DFT results

Mo (molybdenum) (space group Im-3m), unsupported (110) film with a thickness of 1.78 nm, made, 8 monolayers
functional: DFT-r2SCAN
remark: not checked against measurements
energy per atom relative to the bulk crystal at 0 K: 0.334 eV/atom
effective surface energy γ_eff at 0 K (excess energy per nominal area): 3.04 J/m²

WSi2 (tungsten silicide) (space group I4/mmm), unsupported (110) film with a thickness of 0.23 nm, made, thickness of 1 atomic plane
functional: PBEsol on rescaled r²SCAN geometries
remark: not checked against measurements
energy per atom relative to the bulk crystal at 0 K: 1.964 eV/atom
effective surface energy γ_eff at 0 K (excess energy per nominal area): 2.67 J/m²